Simulation summary

r2SCAN run on Ca3Zn4In2 (C2/m) finished: colour CIELAB (L*) = 83, colour CIELAB (a*) = 0.00, colour CIELAB (b*) = 10, colour CIELAB (C*) = 10